Calculated properties

| Compound | System | Method | Remark | Result |
|---|---|---|---|---|
| amorphous SiO2 with 4.1 OH per nm² | MoCl5 adsorbed on a full inhibitor layer of benzoic acid (bound by PhCOOH + OH* → C7H5O2* + H2O; 3.4 per nm²), 1.45 nm² cell, gas at 10 Pa | transition-state theory on optB88-vdW//r2SCAN+rVV10 | not checked against measurements; one patch of a glass that a learned potential made; the slab has a lower form; with estimated vibrations | log10 of the equilibrium fractional coverage by the intact molecule, ignoring reactions (400 °C) -6.9 |
| a-HfO₂ with an OH site density of 6.7 sites/nm² | reaction O-H* + HfCp(OMe)3 → O-Hf(OMe)3* + CpH (HfCp(OMe)3 = (cyclopentadienyl)trimethoxohafnium) at a full inhibitor layer of (dimethylamino)trimethylsilane (bound by SiMe3(NMe2) + H* → SiC3H9* + C2H7N; 2.5 per nm²), 1.19 nm² cell, gas at 10 Pa | transition-state theory on optB88-vdW//r2SCAN+rVV10 | not checked against measurements; one patch of a glass that a learned potential made; with estimated vibrations | log10 of the rate constant of the reaction from the adsorbed state in s⁻¹ (250 °C) -13.1 |
| clean TiN (100) facet | reaction GaCl3 → GaCl2* + Cl* at a full inhibitor layer of butanethiol (bound by BuSH → C4H9S* + ½ H2; 5.6 per nm²), less one molecule per cell,, 1.78 nm² cell, gas at 10 Pa | transition-state theory on rev-vdW-DF2//r2SCAN+rVV10 | not checked against measurements; from a constrained structure, not a true saddle; other bonds change too; the reference layer relaxed to a lower form; the top may be a constrained point on the way into the layer; with estimated vibrations | log10 of the rate constant of the reaction from the adsorbed state in s⁻¹ (250 °C) 6.1 |
| H-covered Ru(0001) (1 ML, fcc sites) | reaction Hf(MeCp)2Me(OMe) → Hf(MeCp)2(OMe)* + Me* (Hf(MeCp)2Me(OMe) = methoxo(methyl)bis(methylcyclopentadienyl)hafnium), 1.01 nm² cell | rev-vdW-DF2//r2SCAN+rVV10 | r2SCAN+rVV10 missed its lab check on barriers; crowded by its periodic images; from a constrained structure, not a true saddle | activation barrier (from the adsorbed state) 0.91 eV |
| Cu(100) (clean surface) | reaction Ru(tmm)(CO)3 → Ru(tmm)(CO)2* + CO* (Ru(tmm)(CO)3 = tricarbonyl(trimethylenemethane)ruthenium) at a full inhibitor layer of (dimethylamino)trimethylsilane (bound by SiMe3(NMe2) → SiC5H14N* + ½ H2; 2.0 per nm²), 1.01 nm² cell, gas at 10 Pa | transition-state theory on optB88-vdW//r2SCAN+rVV10 | not checked against measurements; with estimated vibrations | Arrhenius activation energy of the reaction from the adsorbed state (250 °C) 1.72 eV; log10 of the rate constant of the reaction from the adsorbed state in s⁻¹ (250 °C) -3.8; log10 of the reverse rate constant in s⁻¹ (250 °C) 7.4; log10 of the forward rate per site in s⁻¹, ignoring the reverse reaction (250 °C) -11.1 |
| W(110) (clean surface) | reaction [C8H17S]* + MoCl5 → Cl* + [C8H17S]MoCl4 at a full inhibitor layer of 1-octanethiol (bound by OctSH → C8H17S* + ½ H2; 6.1 per nm²), 1.48 nm² cell, gas at 10 Pa | transition-state theory on optB88-vdW//r2SCAN+rVV10 | not checked against measurements; a higher saddle may lie on the way; from a constrained structure, not a true saddle; the top may be a constrained point on the way into the layer; with estimated vibrations | log10 of the reaction probability per collision (400 °C) -24.7 |
| bare Mo(110) | reaction [C6H13S]* + MoCl5 → Cl* + [C6H13S]MoCl4* at a full inhibitor layer of hexanethiol (bound by HexSH → C6H13S* + ½ H2; 5.9 per nm²), less one molecule per cell,, 1.54 nm² cell | rev-vdW-DF2//r2SCAN+rVV10 | not checked against measurements; the reference layer relaxed to a lower form | reaction energy (from the separated reactants to the adsorbed products) -4.12 eV |
| Si(100)-(2×1), with one NH2 and one H on each dimer, and every NH2 on the same side of the row | reaction N-H* + RuO4 → N-RuO3(OH)*, 1.18 nm² cell | optB88-vdW//r2SCAN+rVV10 | r2SCAN+rVV10 missed its lab check on barriers | transition-state energy (relative to the separated reactants) 0.27 eV |